According to r²SCAN, a neutral Ge monovacancy in GeInZr4 in P4/mcc (24-atom cell, from the pure elements) has an E_f of 3.5 eV.

At the r²SCAN level, a neutral Cu interstitial in ZrCuGa in P-6m2 (36-atom cell, from the pure elements) shows an E_f of 0.8 eV.

According to GGA-PBEsol, a neutral Si monovacancy (next to 1 C) in C3Si4Sn in R3m (32-atom cell, from the pure elements) has an E_f of 0.2 eV.

At the mBEEF level, a neutral Mg-on-Si antisite defect (site 2 of 3) in GeMg3N8Si4 in C2 (32-atom cell, from the pure elements) (remark: doubtful: it includes the strain energy of another functional's geometry) shows an E_f of 0.2 eV.

According to HSE, a neutral Te monovacancy (next to 4 Cd and 2 Mg) in CdMgTe2 in C2/m (48-atom cell, from the pure elements) (remark: doubtful: it includes the strain energy of another functional's geometry) has an E_f of 1.1 eV.

According to MACE-MPA-0 (machine-learned potential), a neutral In vacancy in Nb4InGaC2 in P-6m2 (32-atom cell, from the pure elements) has an E_f of 1.8 eV.

According to r2SCAN+D3(BJ), a neutral S monovacancy (site 1 of 3) in Cd3MgS3Se in P3m1 (32-atom cell, from the pure elements) (remark: doubtful: it includes the strain energy of another functional's geometry) has an E_f of 4.3 eV.

At the r²SCAN level, a neutral Pd vacancy (7-fold site) in Pd3Te4 in C2/m (28-atom cell, Pd-rich) shows an E_f of 1.0 eV.

According to r²SCAN, a neutral native Fe interstitial in FeLaSi3 in I4mm (25-atom cell, from the pure elements) has an E_f of 1.0 eV.

According to PET-OMat-S (machine-learned potential), a neutral Cr-on-Mn antisite defect in Cr2MnSe4 in P-1 (28-atom cell, from the pure elements) (remark: doubtful) has an E_f of 0.2 eV.

At the r2SCAN+rVV10 level, a neutral Br monovacancy in BrTe2Tl5 in I4/mcm (32-atom cell, from the pure elements) shows an E_f of 3.1 eV.

According to GGA-PBEsol, a neutral H interstitial defect in Cd4GeO8Sn in C2/m (28-atom cell, from the pure elements) has an E_f of 0.0 eV.